When orthorhombic potassium sodium cadmium telluride KNaCdTe2 (Pnma, No. 62) is calculated with r2SCAN+rVV10, the D_calc is 4.38 g/cm3, the energy relative to competing phases is -30 meV/atom and the cohesive energy is 2.67 eV atom⁻¹.